Simulation summary

| Crystal | Symmetry | Case | Functional | Remark | Total energy with respect to the R-3c structure [meV/atom] |
|---|---|---|---|---|---|
| ferroelectric lithium metaniobate | - | - | DFT (PBEsol) | doubtful: it includes the strain energy of another functional's geometry | -25.79 |
| rhombohedral aluminum(III) oxide | R3m | - | TPSS | doubtful: it includes the strain energy of another functional's geometry | 110.2 |
| monoclinic scandium sesquioxide | - | - | DFT (PBE) | doubtful: it includes the strain energy of another functional's geometry | 36.35 |
| hexagonal YTiO3 | P6_3/mmc | - | PBEsol+U | doubtful: it includes the strain energy of another functional's geometry | 8.03 |
| CaIrO3-type gallium sesquioxide | Cmcm | - | WC | doubtful: it includes the strain energy of another functional's geometry | 230.9 |
| trigonal indium trifluoride | P321 | - | PBE+D3(BJ) | doubtful: it includes the strain energy of another functional's geometry | 23.59 |
| cubic perovskite yttrium monoaluminate | Pm-3m | - | PW91 | doubtful: it includes the strain energy of another functional's geometry | 103.3 |
| monoclinic yttrium sesquioxide | P2_1/m | - | DFT (PBE) | - | 39.06 |
| rhombohedral CuNbO3 | R3c | - | DFT (r2SCAN) | - | -2.09 |
| rhombohedral sodium metabismuthate | R3c | starting from the R3c structure | DFT (r2SCAN) | - | -6.98 |